## one Cu atom on free-standing monolayer 1T-PtSe2 with one Pt vacancy, at its deepest site
r2SCAN+rVV10 results
remark: a much deeper state that heals the lattice may be missing; a lower state that displaces an atom of the sheet isn't counted
height above the sheet's mid-plane: -1.27 Å
Bader charge of Cu: 0.38 e
Hirshfeld moment of Cu: 0.15 μB
net spin moment: 1 μB
shortest Cu-Se distance: 2.41 Å
shortest Cu-Pt distance: 2.45 Å

## β-N$_4$Si$_3$, point defect $\mathrm{Ag_{Si}}$, charge -1, spin 1, about Cs symmetry, nucleus: N with 2 Si at 1.67 to 1.68 Å and 1 Ag at 2.08 Å, 2.08 Å from the atom with the most spin
DD-PBE0 on HSE06 geometries results
isotropic ¹⁴N hyperfine coupling a: 22.3 MHz
axial ¹⁴N hyperfine coupling b (A∥ = a + 2b): 10.2 MHz
net spin on the atom (in its Voronoi cell): 0.399 electrons

## short-circuited Ru(0001)/ZrO$_2$(111)/Ru(0001) capacitor with a polar Pca2_1 film, 6 cation planes thick, hcp Ru strained to fit the film, abrupt single-domain model, polarization counted from cubic fluorite, with 1/2 O removed for each outermost cation at its top interface, polarized toward the top interface, at the interface that the polarization points toward
r2SCAN+rVV10 results
remark: not checked against measurements
areal density of contacts from the film's O to the electrode's Ru: 4.4 per nm²
shortest length of contacts from the film's O to the electrode's Ru: 2.15 Å
mean length of contacts from the film's O to the electrode's Ru: 2.23 Å
areal density of contacts from the film's Zr to the electrode's Ru: 35.0 per nm²
shortest length of contacts from the film's Zr to the electrode's Ru: 2.64 Å
mean length of contacts from the film's Zr to the electrode's Ru: 3.16 Å

## the reaction Rh(hfac)(CO)2(g) + 1/4 CH3OH(g) → Rh(s) + Hhfac(g) + 9/4 CO(g), Hhfac: hexafluoroacetylacetone (enol), hfac: hexafluoroacetylacetonate
rev-vdW-DF2 results
remark: this method missed its lab check, putting depositions too far uphill
electronic reaction energy: 1.56 eV
reaction free energy with each gas at 1 bar (200 °C): -0.02 eV
reaction free energy with each gas at 1 bar (300 °C): -0.32 eV
reaction free energy with each gas at 1 bar (400 °C): -0.61 eV

## amorphous InZnO_x (In/Zn = 2/1), O atom (bonded to 3 In and 1 Zn; 3.15 Å from the defect) at an O vacancy (charge +2; the missing O was bonded to 4 In and 1 Zn; nearest metals In at 2.3 Å, In at 2.3 Å, Zn at 2.4 Å, In at 2.4 Å and In at 2.5 Å)
r²SCAN results
remark: not checked against measurements; a learned potential made the glass; without the cell's charged background, about 0.2 eV higher per unit of positive charge; with the core hole its sign may differ
initial-state O 1s binding-energy shift (relative to its element's mean in the defect-free film): 0.14 eV
initial-state O 1s binding-energy shift (relative to the same atom without the defect): 0.14 eV

## diamond cubic Si (Fd-3m), Au on Si's site next to interstitial vanadium (V, which isn't a vacancy), charge -1, spin 3/2, about C3v symmetry, nucleus: V with 9 Si at 2.49 to 2.72 Å and 1 Au at 2.61 Å, part of the defect and with the most spin
HSE results
remark: transition-metal guests' couplings missed their lab check; sensitive to the k-mesh; rough, as it's sensitive to the k-mesh; the orbital term is left out, and may be large
isotropic ⁵¹V hyperfine coupling a: -19.2 MHz
axial ⁵¹V hyperfine coupling b (A∥ = a + 2b): -5.63 MHz

## reaction SiH$_4$* + I* → SiH$_3$* + HI* on Si-terminated TaSi$_2$(10$\bar{1}$2) precovered with 6.5 I per nm², simulation cell of 1.53 nm² in the surface plane
rev-vdW-DF2 results
remark: this method missed its lab check on clean surfaces' barriers; the surface itself rearranges; an adsorbed state may be short-lived; the layer rearranges into a higher form than its reference, and a lower one may exist; the barrier may be far too high, as the path may not begin at the reactant's lowest pose; the search may have missed a lower arrangement of the layer
reverse activation barrier from the separately adsorbed products: 0.74 eV

## amorphous multicomponent oxide with In, Ga and Zn cations in a mole ratio of 1:4:1, O atom (neighbours Ga at 1.80 Å (which has 4 O), Ga at 1.85 Å (4 O), Ga at 2.30 Å (4 O); 2.71 Å from the defect) at an O vacancy (charge +1; the missing O was bonded to 2 Ga and 1 Zn; nearest metals Ga at 1.7 Å, Ga at 2.5 Å, Zn at 2.6 Å, Ga at 2.9 Å and Ga at 3.5 Å)
LAK on r2SCAN geometries results
remark: a learned potential made the glass; it may ionize in a larger cell; this form is never the stable one in HSE06
net s spin on the atom (in its PAW sphere): 0.013 electrons
net p spin on the atom (in its PAW sphere): 0.031 electrons